Calculated properties

Within DFT (r2SCAN), monoclinic Ir$_3$RbO$_6$ [C2/m, #12] (remark: doubtful: it includes the strain energy of another functional's geometry) is found to have a formation energy of -1.0 eV/atom.

tetragonal Ga$_2$In$_4$Sb$_3$As$_3$ [P-4m2, #115] was studied in SG4 (remark: without LO-TO splitting), where its highest zone-center phonon equals 232 cm-1.

Within AM05, hexagonal SnNb$_2$ [P6$_3$/mmc, #194] is found to have a calculated band gap of 0.0 eV.

Within PET-OMat-S (machine-learned potential), monoclinic Pd$_6$Pt$_2$Fe [C2/m, #12] (strained +3% in shear between [001] and [010]) is found to have an energy relative to the unstrained cell of 3.571 meV/atom and a shear stress of 2.543 GPa.